Calculated properties

1. Mg2Ir6B (space group Fm-3m, #225): a calculation of the electrons' pair interaction (RPA screening on LDA's bands, with Morel-Anderson retardation) effective Coulomb repulsion μ* at a phonon energy scale of 25 meV 0.12
2. Nb2Ni5 (space group Ibam, #72): a calculation of the electrons' pair interaction (RPA screening on LDA's bands, with Morel-Anderson retardation) effective Coulomb repulsion μ* at a phonon energy scale of 25 meV 0.13
3. B2 RuGa (space group Pm-3m, #221): a calculation of the electrons' pair interaction (RPA screening on LDA's bands, with Morel-Anderson retardation) effective Coulomb repulsion μ* at a phonon energy scale of 25 meV 0.16